crystal & case & method & remark & carbon 1s binding energy relative to that of C bonded to 3 H and one N in cyclopentadienyl tris(dimethylamino)hafnium vapour [eV] \\
\hline
amorphous InGaZnO$_4$ surface with OH at an areal density of 6.9 nm⁻² & C atom (bonded to 3 H and N; one of 6 alike) of intact adsorbed HfCp(NMe2)3, coverage = 0.86/nm2 & PBEsol ΔSCF on r²SCAN+rVV10 geometries & not checked against measurements; one small patch, and a learned potential made the glass; the surface is metastable, as it has a lower form & -0.44 \\